Task: estimate the mBEEF result for FrKI2 [R-3m].
Answer: directionally averaged hole effective mass (harmonic mean) 1.402 mₑ

Q: What does rVV10 give for a 2D sheet of S4TeZr [P2/m] (thickness of 3 layers) (remark: doubtful)?
A: The directionally averaged hole effective mass (harmonic mean) is 0.187 mₑ.